First-principles data

- bare Pt(111) surface, surface Pt atom (bonded to 9 Pt, and to O of the adsorbate; 0.1 Å above the adsorbate-free surface's top heavy atom; one of 3 alike) beside reacted N2O (split into N2 (on Pt) and O (on Pt)), surface coverage 0.94 nm⁻²: r2SCAN on r2SCAN+rVV10 geometries (remark: other products may be lower) ground-state partial charge on Pt from Bader analysis 0.19 e, net Bader charge of the core-ionized platinum atom, core-hole charge included 0.20 e